DFT results

low-density non-crystalline InGaZnO4 (mass density 5.24 g/cm³), Zn atom (bonded to 4 O at 1.93 to 2.02 Å) (the lower in coupling of 2 such), defect-free, quenched sample 8 by r²SCAN (remark: such values missed their lab check; a learned potential made the glass) => C_Q (e²qQ/h) of ⁶⁷Zn -22.3 MHz, asymmetry ηQ of the quadrupole coupling tensor 0.86